Task: estimate the r²SCAN result for an In atom (neighbours O at 2.04, 2.07, 2.15 and 2.16 Å; nearest metal Ga at 3.10 Å; 2.19 Å from the defect) at an O vacancy (charge +1; the missing O was bonded to 2 In and 1 Ga; nearest metals In at 2.0 Å, In at 2.2 Å, Ga at 2.8 Å, Zn at 3.8 Å and Zn at 4.0 Å) in low-density amorphous InGaZnO$_4$ (5.53 g/cm³) (remark: a learned potential made the glass; this form is never the stable one in HSE06).
Answer: net s spin on the atom (in its PAW sphere) 0.022 electrons, net p spin on the atom (in its PAW sphere) 0.026 electrons and net d spin on the atom (in its PAW sphere) 0.012 electrons